DFT results

We ran r2SCAN+rVV10 on wz-Al₀.₇₅Sc₀.₂₅N with a cation-site Ga concentration of 33.3% (stress-free, one quasi-random Al20Ga16Sc12N48 cell) and found that its cell volume per cation is 23.14 Å³, its ratio of lattice constants c/a is 1.574 and its mean u parameter is 0.3866.
We ran r2SCAN-D4//ωB97X-D3(BJ) on the gas-phase dissociative ionization e⁻ + RuCp(CO) → RuCp⁺ + CO + 2 e⁻ (remark: not checked against measurements) and found that its E_th (thermochemical, 0 K) is 8.54 eV.
We ran LAK on r2SCAN geometries on an O atom (bonded to 1 In, 1 Ga and 1 Zn at 1.86 to 2.17 Å) in low-density amorphous InGaZnO₄ (5.24 g/cm³) (defect-free, quenched sample 4) (remark: such values missed their lab check; a learned potential made the glass) and found that its ¹⁷O quadrupolar coupling constant C_Q is 5.70 MHz.
When the etch step SOCl2(g) → Cl (on 1 Ti) + SOCl (on 1 O and 1 Ti) (SOCl2 breaking its S-Cl bond) on bare rutile TiO2(110) (1.15 nm² cell) is calculated with r2SCAN+rVV10 (remark: sensitive to the slab's thickness), the TS Bader partial charge on the reacting Ti atom is 2.34 e, the TS Bader partial charge on the reacting O atom is -1.05 e, the TS Bader partial charge on the reacting S atom is 1.82 e and the TS Bader partial charge on the reacting Cl atom is -0.46 e.
When a surface P atom (bonded to 3 In, and to Ga of the adsorbate; 0.3 Å below the adsorbate-free surface's top heavy atom) beside reacted GaMe3 (split into C2H6Ga (on P) and CH3 (on In)) on pristine InP(110) (coverage 0.68 per nm²) is calculated with r2SCAN on r2SCAN+rVV10 geometries (remark: other products may be lower), the ground-state QTAIM charge of P is -0.95 e and the final-state partial charge on P from Bader analysis, including the charge of the core hole is -0.95 e.
When the reaction HCOOH* → COOH* + H* on Mo(110) precovered with 5.3 Br per nm² (1.12 nm² cell) is calculated with rev-vdW-DF2 (remark: this method missed its lab check on clean surfaces' barriers; the layer rearranges into a higher form than its reference, and a lower one may exist; the barrier may be too high, as the path starts above the reactants' lowest state), the E_a from the adsorbed reactant is 0.40 eV and the transition-state energy relative to the separately adsorbed products is 0.99 eV.
When gaseous Si(NH2)(OMe)2 (name: amidodimethoxosilicon) is calculated with ωB97M-V//ωB97X-D3(BJ), the Si 3p contribution to the orbital occupied by the extra electron at the optimized anion geometry is 43 %, the Si 3s contribution to the orbital occupied by the extra electron at the optimized anion geometry is 28 %, the O 2p contribution to the orbital occupied by the extra electron at the optimized anion geometry is 10 %, the N 2p contribution to the orbital occupied by the extra electron at the optimized anion geometry is 7 % and the r_rms of the extra electron's orbital in the relaxed anion is 1.8 Å.
We ran r2SCAN meta-GGA on the Σ37 (750)[001] symmetric tilt grain boundary in fcc Rh (remark: not checked against measurements) and found that its separation work with plain, relaxed crystal surfaces as the final state is 3.95 J/m² and its work of cohesion of the perfect crystal across the grain-boundary planes is 5.45 J/m².
When shear displacement of 1/2[11̄1] across the (110) slip plane in CoAl in Pm3̄m (under 3% compressive strain along the plane's normal, counting the work against that constant stress) is calculated with PBEsol on r2SCAN geometries (remark: not checked against measurements), the unstable stacking energy, atoms relaxed only perpendicular to the fault plane is 1711 mJ/m² and the generalized stacking fault energy (GSFE) at the end of the slip path, relaxed only normal to the fault plane is 1599 mJ/m².
We ran r2SCAN ΔSCF on r2SCAN+rVV10 geometries on a surface Ti atom (bonded to 8 Si, and to Cl of the adsorbate; 0.1 Å above the adsorbate-free surface's top heavy atom) beside reacted MoO2Cl2 (split into ClMoO2 (on Si and Ti) and Cl (on Ti)) on bare C54-TiSi2(001) (coverage 0.64 per nm²) (remark: its lab check passed, but had no case like this; the thin slab distorts; the surface is metastable, as it has a lower form; its calibration, in a metal, may not carry over; other products may be lower) and found that its Ti 2p3/2 core-level binding energy relative to E_F (calibrated against one experimental peak) is 454.30 eV.
We ran DFT-LDA on monoclinic (P21/c) ZrO₂ where Nb occupies 6.25% of the cation sites and N occupies 3.12% of the anion sites (stress-free, one quasi-random Zr30Nb2O62N2 cell) (remark: not checked against measurements) and found that its shortest cell edge in the pseudocubic setting is 5.078 Å, its pseudocubic lattice parameter b_pc, with a_pc ≤ b_pc ≤ c_pc is 5.167 Å and its pseudocubic long-axis length is 5.245 Å.
We ran LC-ωPBE-D3(BJ)/SMD//B3LYP-D4 on Si-C bond breaking by aqueous F⁻/NH₄⁺ etchant in the Si(OSiH₃)₃-CH₃ cluster model of low-k carbon-doped oxide (3 further explicit waters, etchant at 1 mol/L, its parts already together, direct path with no adduct) (remark: this method missed its lab check; the change with temperature is unreliable) and found that its common logarithm of the transition-state theory (TST) rate per bond per second with 1 molar pre-associated etchant at 80 °C is -16.1.
We ran r2SCAN+rVV10 on tetraisopropoxohafnium adsorbed on amorphous WO3 with 4.1 OH per nm² (a model of tungsten's native oxide) (1.46 nm² cell) (remark: one patch of a glass that a learned potential made) and found that its shortest distance from the molecule's O to the surface's W is 2.03 Å, its shortest distance from the molecule's Hf to the surface's O is 2.18 Å, its maximum Hf-O bond elongation upon adsorption is 18 % and its net Bader charge on the adsorbed molecule is 0.28 e.
We ran harmonic transition-state theory on rev-vdW-DF2 on the reaction H2* + Cl* → HCl* + H* on Co/Si-terminated CoSi(100) (remark: this method missed its lab check on barriers; no saddle was found on the path) and found that its log10 of the forward rate constant in site⁻¹ s⁻¹ at 200 °C and unit coverages is 1.8, its log10 of the forward rate constant in site⁻¹ s⁻¹ at 300 °C and unit coverages is 3.9, its log10 of the forward rate constant in site⁻¹ s⁻¹ at 400 °C and unit coverages is 5.5 and its base-10 logarithm of the per-site reverse rate constant in s⁻¹ at 300 °C and unit coverages is 13.1.
We ran PBEsol on r2SCAN+rVV10 geometries on perovskite (BaTiO₃)_8 containing 4 substitutional Hf at Ti positions (one quasi-random cell, stress-free, space group Cc, pseudocubic axes a ≤ b ≤ c) (remark: not checked against measurements) and found that its a-axis Born effective charge averaged over the Ba atoms is 2.77 e, its site-averaged b-axis Born effective charge of barium is 2.78 e, its avg. Ba Born effective charge (BEC, cc component) is 2.78 e, its a-axis Born effective charge averaged over the Ti atoms is 5.85 e, its site-averaged b-axis Born effective charge of titanium is 5.72 e and its avg. Ti Born effective charge (BEC, cc component) is 5.72 e.
When the binding of the H₃SiO₄⁻ anion to [Cd(H₂O)₇]²⁺ yielding [Cd(H₃SiO₄)(H₂O)₅]⁺ + 2 H₂O in water (ligand, in any protonation state: silicate) is calculated with r2SCAN-D4/SMD//B3LYP-D4 with no outer waters (remark: the same calculation in ωB97M-V/SMD missed its lab check; the method's mean absolute error on like measurements is 8.8 log units), the log stability constant (log₁₀ K) at 25 °C is 9.4.
When an unsupported (101) nanosheet comprising 6 cationic layers of t-ZrO₂ (P42/nmc) (indexed on a 3.6 × 3.6 × 5.2 Å cell, bare, doped with 1 Al for Zr and 1 interstitial H per 45 Å² cell, dopants in the second cation layer) is calculated with LDA on r2SCAN+rVV10 geometries (remark: the same calculation in r2SCAN+rVV10 missed its lab check; the doped film is only metastable with the dopants in the middle), the segregation energy relative to the film center (negative = favorable) is -0.369 eV per Al.
We ran HISS on a Si dangling bond (backed by two Si and one Ge, a model of the Pb1 centre) near the interface of SiO2 on Si0.75Ge0.25(001) strained to Si (1.0 Å into the Si0.75Ge0.25 from interface 1, Fermi level at the VBM of Si0.75Ge0.25, against H2 molecules) (remark: one site in one model; not checked against measurements) and found that its defect formation energy from the H-passivated site, charge state +1 is 1.18 eV, its defect formation energy from the H-passivated site, charge state 0 is 1.13 eV and its defect formation energy from the H-passivated site, charge state -1 is 2.24 eV.
We ran r2SCAN on r2SCAN+rVV10 geometries on a C atom (bonded to 2 H, O and C; one of 3 alike) of gaseous triethoxoantimony (Sb(OEt)3) (isolated molecule) and found that its ground-state QTAIM charge of C is 0.51 e, its final-state partial charge on C from Bader analysis, including the charge of the core hole is -0.57 e and its peak-to-peak variation of the initial-state carbon 1s shift among like atoms is 0.24 eV.
We ran ωB97M-V//ωB97X-D3(BJ) on the gas-phase dissociative ionization e⁻ + HfEt → Hf⁺ + C2H5 + 2 e⁻ (remark: not checked against measurements; spin-contaminated; an atom's spin-orbit lowering may be too small) and found that its E_th (thermochemical, 0 K) is 9.16 eV.
When subsurface interstitial O under the Al/Rh-terminated RhAl(110) surface (the most weakly bound atom of an adsorbed layer of 10.6 O atoms/nm² (8 per cell), with the others left on the surface, most stable site 2.15 to 4.3 Å deep) is calculated with RPBE on rescaled rev-vdW-DF2 geometries (remark: the same calculation in rev-vdW-DF2 missed its lab check on pure metals; the layer reconstructs the surface, and other reconstructions may be lower; a whole plane shifted sideways, so it may depend on the slab's size), the energy relative to the adsorbed state O* is 3.75 eV.
When the Σ3 (111) symmetric tilt grain boundary about the [11̄0] axis in CsCl-type RuAl, with S substituting for Ru (3.24 solute atoms per nm²) is calculated with PBEsol + Landauer transport (remark: the same calculation in r2SCAN missed its lab check on pure metals' clean boundaries; may not be converged), the ΔRA relative to the clean boundary is 0.53 fΩ m², the area-normalized resistance is 2.03 fΩ m², the mean reflection coefficient for electrons is 73.7 % and the Landauer–Büttiker conductance per unit area is 0.3639 ×10¹⁵ S/m².
When heavily chlorine-doped SnO₂ (P42/mnm) with 1.56% oxygen-site substitution (8.6×10²⁰ cm⁻³) (periodic array of neutral dopants, at the undoped r2SCAN lattice, site symmetry mm2, no spin-orbit coupling) is calculated with TASK on r2SCAN geometries (remark: not checked against measurements; another form is close in energy, and other methods may prefer it), the Fermi energy above the conduction band edge for jellium doping of the pure host to the same electron density is 1.040 eV.
When the reaction [C2H5O]* + MoOCl4 → Cl* + [C2H5O]MoOCl3 at a full inhibitor layer of ethanol (bound by EtOH + OH* → C2H5O* + H2O; 3.4 per nm²), less one molecule per cell, on amorphous SiO₂ with 4.1 OH per 100 Å² of surface (1.45 nm² cell) is calculated with rev-vdW-DF2//r2SCAN+rVV10 (remark: not checked against measurements; one patch of a glass that a learned potential made; the slab has a lower form), the transition-state energy relative to the separated reactants is 0.49 eV, the ΔE‡ (from the adsorbed state) is 1.34 eV, the ΔE_r for forming the adsorbed products from the non-interacting reactants is -0.44 eV and the ΔE_r for non-interacting reactants going to non-interacting products is 0.05 eV.
When Al(C₂H₅)₃F(a) → Al(C₂H₅)₃(a) + F(a) on the Al-terminated (110) face of Al₃Ta is calculated with harmonic transition-state theory on optB88-vdW//rev-vdW-DF2 (remark: the same calculation in rev-vdW-DF2 missed its lab check on barriers; only an estimate, as no saddle converged), the log10(k_f/s⁻¹) at 200 °C is 3.4, the log10(k_f/s⁻¹) at 300 °C is 5.2, the log10(k_f/s⁻¹) at 400 °C is 6.4 and the base-10 logarithm of the per-site reverse rate constant in s⁻¹ at 300 °C and unit coverages is 8.6.
When an ordered monolayer of the thiol C12H10S (R-SH → RS* + ½ H2, R = biphenyl-4-yl) on bare Cu(100) (3.94 molecules per nm², 2 per cell) is calculated with r2SCAN+rVV10 on rev-vdW-DF2 geometries (remark: not checked against measurements; without the metal adatoms that real thiolates bind), the SAM formation energy per molecule vs the unfunctionalized surface and gas-phase precursor (negative if exothermic) is -2.47 eV.
We ran r2SCAN+rVV10 with PBEsol's Born charges and ε∞ on hafnium-alloyed rutile TiO₂ containing 1 Hf in place of Ti per 8 formula units ((101) film clamped to the lattice of IrO2, space group P-1, the ideal rutile cell's axes, single domain at 0 K and fixed strain) (remark: this method missed its lab check; for one orientation of the dopants; undoped rutile TiO2 comes out much too soft) and found that its relative permittivity normal to the film between −1 and +1 MV/cm is 246, its P_ind normal to the film (E = 1 MV/cm) is 21.70 μC/cm² and its energy stored per unit volume at a through-thickness field of 1 MV/cm is 7.91 J/cm³.
We ran ωB97M-V/SMD//B3LYP-D4 on the TS1 structure for attack of HF on Ga(OH)F(H₂O)-OGa(OH)₂(H₂O) (a molecular model of Ga₂O₃) leading to Ga–O cleavage in water (3 further explicit waters, etchant at 1 mol/L, a path on which the metal first binds the new group; at this point: Ga-F forms and 2 H transfers) and found that its Wiberg index of the scissile Ga–O bond to the leaving group is 0.48, its IAO charge on the central Ga atom is 1.40 e, its IAO atomic charge on the departing O atom is -0.83 e and its Wiberg bond index of the forming Ga–F bond is 0.16.
We ran r2SCAN meta-GGA on an O atom (bonded to 1 In, 1 Ga and 2 Zn; to 2 Ga and 1 Zn without the defect; 3.82 Å from the defect) at interstitial H (charge -1; as a hydroxyl; nearest metals Ga at 2.4 Å, In at 2.7 Å, In at 2.8 Å, Ga at 3.1 Å and Zn at 3.4 Å) in amorphous In-Ga-Zn oxide (In:Ga:Zn = 1:3:2) (remark: not checked against measurements; a learned potential made the glass; metals trap two of the electrons, and in HSE06 such forms are almost never as stable as charge +1; without the cell's charged background, about 0.2 eV higher per unit of positive charge; with the core hole its sign may differ) and found that its O 1s binding energy shift in the initial-state approximation, relative to the O mean in the pristine film is -0.23 eV and its initial-state ΔBE(O 1s) vs. the same atom without the defect is -0.34 eV.
We ran r2SCAN+rVV10//rev-vdW-DF2 on CH₂OH* on Ru(0001) at an EtCp precoverage of 1.3 nm⁻² (1.59 nm² cell) (remark: the same calculation in rev-vdW-DF2 missed its lab check on clean surfaces; the clean surface's cell may differ in width) and found that its weakening of adsorption relative to the clean surface (positive if weaker) is 0.06 eV.
When vacant O site near the boundary between non-crystalline Al₂O₃ and non-crystalline InGa₃Zn₂O₈ (0.7 Å into the amorphous Al2O3 from interface 1, at a site bonded to 3 Al) is calculated with HSE06 hybrid DFT (remark: one site in one model; one charge is only metastable; this method missed its lab check; includes rebonding), the vertical defect level above the valence band edge of amorphous InGa₃Zn₂O₈, charge state 0 to +1 is 1.81 eV, the relaxation energy after the vertical transition from charge 0 to +1 is 1.53 eV and the mass-weighted atomic displacement on charge capture or emission, ΔQ (+1/0) is 5.1 amu^½ Å.
When the second intermediate in the aqueous cleavage of the Ge-Ge bond of Ge(GeH3)(OH)2-GeH3 (a cluster model of germanium) by H3PO4 (3 further explicit waters, etchant at 1 mol/L, associative path; at this point: with the bond broken and a new group on the center) is calculated with B3LYP-D4/C-PCM, the Ge–Ge distance to the leaving group is 4.969 Å.